r2SCAN+U run on rhombohedral Ba4ZnTiOs2O12 (space group R-3m) finished: density = 7.83 g/cm³, energy above competing phases = -2 meV/atom
PBE run on rhombohedral SrAuOBr (space group R3m) finished: density = 5.89 g/cm³, cohesive energy = 3.81 eV/atom